RbCaSbCl6 (P312)
functional: HSE06 hybrid DFT
calculated density: 2.444 g/cm³
mean nearest-neighbour (NN) spacing: 2.747 Å
cell length a: 7.086 Å
c-axis lattice parameter: 7.187 Å
⟨dNN⟩ (Rb site, 6-fold coordination): 3.354 Å

copper cadmium tin selenide (Amm2)
functional: r2SCAN meta-GGA
calculated density: 5.651 g/cm³
mean nearest-neighbour (NN) spacing: 2.453 Å
experiment: Cu2CdSnSe4 (tetragonal, I-42m): density 5.76 g/cm³

P1 Pb1 Rb1 (P63mc)
functional: HSE06 hybrid DFT
calculated density: 5.343 g/cm³
mean nearest-neighbour (NN) spacing: 2.926 Å
cell length a: 4.186 Å
c-axis lattice parameter: 13.25 Å
⟨dNN⟩ (P site, 3-fold coordination): 2.740 Å

Hg8Ge (I4/mmm)
functional: r2SCAN meta-GGA
calculated density: 12.54 g/cm³
mean nearest-neighbour (NN) spacing: 3.148 Å
cell length a: 11.50 Å
c-axis lattice parameter: 3.360 Å
⟨dNN⟩ (Hg site, 12-fold coordination): 3.321 Å

lutetia (Cmcm)
functional: r2SCAN meta-GGA
calculated density: 10.46 g/cm³
mean nearest-neighbour (NN) spacing: 2.205 Å
cell length a: 3.173 Å
b: 10.49 Å
c-axis lattice parameter: 7.593 Å
⟨dNN⟩ (Lu site, 6-fold coordination): 2.274 Å
experiment: Lu2O3 (cubic, Ia-3): density 9.42 g/cm³ (293 K)

Na1 Se4 Ta1 Tl2 (I-42m)
functional: GGA-PBEsol
calculated density: 6.869 g/cm³
mean nearest-neighbour (NN) spacing: 2.677 Å
cell length a: 7.893 Å
c-axis lattice parameter: 7.207 Å
⟨dNN⟩ (Na site, 14-fold coordination): 3.597 Å

S1 Sn1 Zn1 (P3m1)
functional: r2SCAN meta-GGA
calculated density: 5.778 g/cm³
mean nearest-neighbour (NN) spacing: 2.604 Å
cell length a: 3.693 Å
⟨dNN⟩ (Zn site, 6-fold coordination): 2.684 Å

LaGaTeSe (Pm)
functional: HSE06 hybrid DFT
calculated density: 6.349 g/cm³
mean nearest-neighbour (NN) spacing: 2.778 Å
cell length a: 4.325 Å
b: 13.18 Å
c-axis lattice parameter: 6.085 Å
lattice angle β of the conventional cell: 110.1 °

Mg1 Nb2 (I4/mmm)
functional: r2SCAN meta-GGA
calculated density: 6.089 g/cm³
mean nearest-neighbour (NN) spacing: 2.842 Å
cell length a: 3.465 Å
⟨dNN⟩ (Mg site, 10-fold coordination): 3.015 Å

Li2S (P63/mmc)
functional: GGA-PBEsol
calculated density: 1.662 g/cm³
mean nearest-neighbour (NN) spacing: 2.289 Å
cell length a: 3.877 Å
shortest Li nearest-neighbor distance: 2.227 Å
experiment: Li2S (Fm-3m): density 1.64 g/cm³

Cu2 Ga1 Mn1 (P4/mmm)
functional: r2SCAN meta-GGA
remark: not the ground state
calculated density: 7.998 g/cm³
mean nearest-neighbour (NN) spacing: 2.630 Å
cell length a: 3.782 Å
c-axis lattice parameter: 3.655 Å
shortest Cu nearest-neighbor distance: 2.630 Å

S1 Se3 Sn1 W1 (Pm)
functional: r2SCAN+rVV10
calculated density: 6.694 g/cm³
mean nearest-neighbour (NN) spacing: 2.517 Å
cell length a: 5.898 Å
b: 3.553 Å
c-axis lattice parameter: 6.774 Å
lattice angle β of the conventional cell: 92.71 °

Ta4 W5 (C2/m)
functional: r2SCAN meta-GGA
calculated density: 18.07 g/cm³
mean nearest-neighbour (NN) spacing: 2.750 Å
cell length a: 9.774 Å
b: 4.530 Å
c-axis lattice parameter: 8.374 Å
lattice angle β of the conventional cell: 125.5 °

Hf3 S4 Se4 W1 (Cm), ordered Cm structure with 50% unlike-atom pairs
functional: r2SCAN meta-GGA
calculated density: 6.984 g/cm³
mean nearest-neighbour (NN) spacing: 2.523 Å

Pb1 Se3 Tl2 (C2/m)
functional: GGA-PBEsol
calculated density: 8.704 g/cm³
mean nearest-neighbour (NN) spacing: 2.939 Å
cell length a: 13.49 Å
b: 5.878 Å
c-axis lattice parameter: 8.693 Å
lattice angle β of the conventional cell: 109.2 °

copper indium diselenide (R-3m)
functional: GGA-PBEsol
calculated density: 7.114 g/cm³
mean nearest-neighbour (NN) spacing: 2.650 Å
cell length a: 3.824 Å
c-axis lattice parameter: 18.60 Å
⟨dNN⟩ (Cu site, 6-fold coordination): 2.599 Å
experiment: CuInSe2 (I-42d): density 5.65 g/cm³ (298 K)

Cu4 S3 Se1 (P-4m2)
functional: GGA-PBEsol
calculated density: 5.081 g/cm³
mean nearest-neighbour (NN) spacing: 2.230 Å
cell length a: 3.670 Å
c-axis lattice parameter: 10.42 Å
⟨dNN⟩ (Cu site, 4-fold coordination): 2.251 Å

Ce1 Cu2 P2 (I4/mmm)
functional: GGA-PBEsol
calculated density: 7.073 g/cm³
mean nearest-neighbour (NN) spacing: 2.478 Å
cell length a: 3.769 Å
c-axis lattice parameter: 10.88 Å
⟨dNN⟩ (Cu site, 4-fold coordination): 2.356 Å

S6 Sr1 W2 (C2/m)
functional: r2SCAN meta-GGA
calculated density: 5.008 g/cm³
mean nearest-neighbour (NN) spacing: 2.400 Å
cell length a: 6.002 Å
b: 10.64 Å
c-axis lattice parameter: 6.772 Å
lattice angle β of the conventional cell: 96.71 °

Nb6Pt7 (R-3m)
functional: GGA-PBEsol
calculated density: 15.02 g/cm³
mean nearest-neighbour (NN) spacing: 2.663 Å
cell length a: 5.189 Å
c-axis lattice parameter: 27.36 Å
average distance from the Nb site to the atoms in its nearest-neighbour shell: 3.030 Å

IrAg6 (I4/mmm)
functional: GGA-PBEsol
calculated density: 12.32 g/cm³
mean nearest-neighbour (NN) spacing: 2.786 Å
cell length a: 2.786 Å
c-axis lattice parameter: 29.15 Å
⟨dNN⟩ (Ir site, 12-fold coordination): 2.810 Å

As2 In3 N1 (P3m1)
functional: r2SCAN meta-GGA
calculated density: 5.888 g/cm³
mean nearest-neighbour (NN) spacing: 2.406 Å
cell length a: 4.053 Å
c-axis lattice parameter: 20.15 Å
average distance from the In site to the atoms in its nearest-neighbour shell: 2.480 Å

Au1 Pd3 Y2 (P4mm)
functional: GGA-PBEsol
calculated density: 10.15 g/cm³
mean nearest-neighbour (NN) spacing: 2.905 Å
cell length a: 3.571 Å
c-axis lattice parameter: 8.898 Å
⟨dNN⟩ (Pd site, 10-fold coordination): 2.929 Å

Al1 Ta2 W8 (C2/m)
functional: r2SCAN meta-GGA
calculated density: 17.38 g/cm³
mean nearest-neighbour (NN) spacing: 2.716 Å
cell length a: 16.16 Å
b: 3.190 Å
c-axis lattice parameter: 7.145 Å
lattice angle β of the conventional cell: 105.2 °